First-principles data

Crystal & Symmetry & Functional & Result \\
\hline
WMo2 & Cmcm & SevenNet-0 (machine-learned potential) & cell volume per atom 16 Å³/atom \\
Y2AlN3 & Immm & PBEsol & lowest zone-center optical phonon frequency (negative if imaginary) -281.6 cm^-1 \\